| crystal | symmetry | system | functional | remark | result | measured |
|---|---|---|---|---|---|---|
| GaIrLa | P4/nmm, #129 | - | r2SCAN | - | formation enthalpy -0.80 eV atom⁻¹ | - |
| MgI2O6 | P21, #4 | - | r2SCAN+rVV10 | - | density 4.83 g/cc; ΔE vs. competing phases -109 meV atom⁻¹; cohesive energy 3.46 eV atom⁻¹ | - |
| ZnAgF5 | P-1, #2 | - | r2SCAN+rVV10 | - | atomic volume 13.2 Å3/atom | - |
| CsMgH3 | R-3m | - | HSE06 | - | computed band gap Eg 3.67 eV | - |
| (001)-oriented ThAsS surface | P4/nmm, #129 | - | r2SCAN+rVV10 | - | surface energy σ 0.77 J m⁻² | - |
| AcAsO4 | P21/c, #14 | - | r2SCAN | - | formation enthalpy -2.65 eV atom⁻¹ | - |
| Li4Cr2O5 | C2/m | - | r2SCAN | - | highest magnetic moment on any atom 2.39 μ_B; net magnetization 0.00 T; lowest energy among non-FM spin configurations, referenced to FM -44 meV per magnetic atom | - |
| H\|Ge2Si1\|H at +1.5% strain with 8×10¹² holes per cm² | - | - | VASP (PBE, rigid bands) | - | Stark shift of the band gap 45 meV | - |
| LaB2N3 | C2221, #20 | - | r2SCAN+rVV10 | - | computed Eg^dir 2.08 eV | - |
| singly positively charged ClV defect in cubic SiC with Sn on a side site and Ge on a back site at a strain of (+0.83%, +2%, −2%) | - | - | r2SCAN energies of spin-polarised determinants | - | E_singlet − E_triplet 0.11 eV | - |
| LiCsO | P4/nmm, #129 | - | HSE06+D3 | - | formation enthalpy -1.56 eV atom⁻¹ | - |
| ordered Pb3I1.5Br5.5 | C2/m, #12 | - | HSE06 | - | computed band gap Eg 2.46 eV | - |
| In4As3Sb under −1.5% strain | - | - | VASP (HSE06, coarse mesh) | - | log10 of the direct eeh Auger coefficient -25.52 cm⁶/s; log10 of the direct Auger recombination coefficient for holes -25.81 cm⁶/s; lowest X- or L-valley energy relative to the Γ conduction-band minimum 0.911 eV | - |
| Cu3NiLaCa | Cm, #8 | - | r2SCAN | - | atomic volume 18.6 Å3/atom | - |
| TaAlBa2O6 | Fm-3m, #225 | - | r2SCAN | - | shear modulus of elasticity 105 GPa; elastic modulus 264 GPa | - |
| (001)-oriented AlCuSiSe4 surface | P222, #16 | - | HSE06, with the vacuum from r2SCAN+rVV10 | - | E_vac − E_VBM (HSE06) 5.41 eV; hybrid-functional (HSE06) electron affinity at the most stable facet 3.42 eV | - |
| orthorhombic WP2 | - | - | r2SCAN | - | density 9.20 g/cc; cohesive energy 5.32 eV atom⁻¹; total density of states (TDOS) at EF 0.18 per eV per atom | density 9.17 g/cm³ (MoP2 type) |
| (103)-oriented Pd2YGe2 surface | I4/mmm, #139 | - | PET-MAD, on structures that it relaxed and DFT didn't | on (103), nearest to Ge | Ea(H2(g) dissociative adsorption, MLIP//MLIP) 0.51 eV; H2 dissociation barrier from the adsorbed state, with energies and relaxed structures from a machine-learned interatomic potential 0.69 eV; MLIP transition-state energy for H2 dissociation on MLIP-relaxed structures 0.51 eV; dissociative adsorption energy of H2 with fragments on neighboring sites, relaxed and evaluated with a machine-learned potential 0.23 eV | - |
| ordered Cs0.5Li0.5LaO2 | R3m, #160 | - | the learned potential PET-MAD, at its own relaxed structure and not DFT's | - | MLIP-relaxed volume 18.33 Å3/atom; MLFF-predicted E_form after MLFF relaxation -2.863 eV atom⁻¹; ΔE_MLIP vs. competing phases (all phases MLIP-relaxed) 95 meV atom⁻¹ | - |
| W4MoC5 | C2 | - | r2SCAN | - | formation enthalpy -0.17 eV atom⁻¹ | - |
| PbSr3 | Pm-3m, #221 | - | PBE | - | density 4.86 g/cc; ΔE vs. competing phases 94 meV atom⁻¹; cohesive energy 2.26 eV atom⁻¹; total density of states (TDOS) at EF 0.32 per eV per atom | - |
| CaCsPO4 | R3, #146 | - | r2SCAN+rVV10 | - | formation enthalpy -2.83 eV atom⁻¹ | - |
| TaMo (B2) (Mo richness: 0.5) | - | - | PBE surface energies in the Wulff construction | - | fractional area of exposed {100} planes 9.11 % | - |
| (10-11)-oriented Al4Pr3Si6 surface | P-3m1, #164 | - | r2SCAN | - | surface energy σ 1.00 J m⁻² | - |
| Na2PbF6 | R-3 | (0001) surface | HSE06, with the vacuum from r2SCAN+rVV10 | - | E_vac − E_VBM (HSE06) 11.01 eV; E_vac − EC (HSE06) 5.65 eV | - |
| Dy5Pd2Bi | I4/mcm | - | r2SCAN | - | atomic volume 25.9 Å3/atom | - |
| Ag3Na2RbSb2 | R-3m, #166 | - | r2SCAN+rVV10 | - | atomic volume 27.3 Å3/atom | - |
| SiO2: α-quartz with 1 Al, 1 C and 3 H added, and 2 Si removed, in charge state −1, structure 7ea92b | - | - | Our DFT code (PBEsol) | - | energy change from the start -0.38 eV | - |
| Ta2N2Se | P-3m1 | - | r2SCAN+rVV10 | - | formation enthalpy -1.03 eV atom⁻¹ | - |
| Rh2As | Fm-3m, #225 | - | r2SCAN | - | formation enthalpy -0.53 eV atom⁻¹ | - |
| AcI2 | P-3m1, #164 | - | r2SCAN+rVV10 | the magnetic order is undecided | net spin moment 0.14 μB/atom | - |
| YAlS3 | Pnma | gap: HSE06 | the Bethe-Salpeter equation (on r2SCAN's bands, from HSE06's gap) | - | optical gap (first bright exciton, based on the HSE06 fundamental gap) 3.29 eV | - |